1. Ir4Pt5 (space group I4/mmm, no. 139), (110) facet, 11.7 Å film: DFT-r2SCAN average nearest-neighbor distance 2.662 angstrom, extent of the slab's atomic coordinates along the surface normal 9.769 angstrom, shortest interatomic contact 2.595 angstrom
2. RhTa, film, in (001) orientation,, about 11 Å thick ({0001} on the underlying hexagonal axes), with Cu for the outermost Rh: DFT-PBEsol average nearest-neighbor distance 2.697 angstrom, thickness t measured between outermost atomic centres 9.005 angstrom, first-neighbor distance from a substitutional site to the film's host atoms 2.722 angstrom
3. Ba2BiCu3O6 (space group P4/mmm, no. 123), (101) facet, 3.7 Å film: DFT-r2SCAN average nearest-neighbor distance 2.013 angstrom, extent of the slab's atomic coordinates along the surface normal 2.444 angstrom, shortest interatomic contact 1.744 angstrom
4. CdCsLiTe2 (space group I-4m2, no. 119), (100) facet, 4.6 Å film: DFT-HSE06 average nearest-neighbor distance 2.924 angstrom, extent of the slab's atomic coordinates along the surface normal 5.239 angstrom, shortest interatomic contact 2.677 angstrom